Computed values

According to r2SCAN, Se4Ta [P4/mcc] has a volume of 22.9 Å³ per atom.
At the r2SCAN level, titanium orthosilicate [Pmmm] shows a volume of 9.2 Å³ per atom.